Calculated properties

According to ωB97X-D3(BJ), the gas-phase ligand exchange ReCl5 + SiH2Cl2 → ReHCl4 + SiHCl3 has a R_Re–Cl (reacting bond in reactant 1) of 2.29 Å, a Mayer bond order (MBO) of the reactive Re–Cl bond in the first reactant of 1.04, a q(Re) (Hirshfeld, reactant 1) of 0.46 e, a reacting Si-H bond distance in reactant 2 of 1.47 Å, a Mayer bond order of the reacting Si-H bond in the second reactant of 0.94 and a q_Hirshfeld(Si) in reactant 2 of 0.35 e. According to ωB97X-D3(BJ), the protonolysis reaction ReCl5 + (CH3)2NNH2 → Re(CH3N(CH3)NH)Cl4 + HCl in the gas phase has a R_Re–Cl (reacting bond in reactant 1) of 2.29 Å, a Mayer bond order (MBO) of the reactive Re–Cl bond in the first reactant of 1.04, a q(Re) (Hirshfeld, reactant 1) of 0.46 e, a reacting H-N bond distance in reactant 2 of 1.01 Å and a Mayer bond order of the reacting H-N bond in the second reactant of 0.99.